Computed values

Within DFT (LDA), CoGa2Te4 [P-42m] (remark: doubtful: it includes the strain energy of another functional's geometry) is found to have a ΔH_f of -0.1 eV/atom.
Within DFT-PBE, Sn₂CGe [R3m, rhombohedral] is found to have a ΔH_f of 0.7 eV/atom.
Within DFT-PBEsol, 15R-SiC is found to have a ΔH_f of -0.3 eV/atom. In the lab, it shows a formation enthalpy of -65.6 kJ/mol, or -0.34 eV/atom (15R, 298 K).
Within revPBE, LaGe₂TaO₈ [I4̄m2, tetragonal] is found to have a ΔH_f of -2.2 eV/atom.
Within DFT-PBE, SnSiO4 [Cc] is found to have a ΔH_f of -2.0 eV/atom.
TiWTe₈ [P422, tetragonal] was studied in DFT-PBEsol, where its ΔH_f equals -0.2 eV/atom.
Within MACE-MPA-0 (machine-learned potential), NaV₂S₄ [P2/m, monoclinic] is found to have a ΔH_f of -1.0 eV/atom.
MgAl₂TiO₆ [R3̄, rhombohedral] was studied in DFT-PBEsol, where its ΔH_f equals -3.0 eV/atom.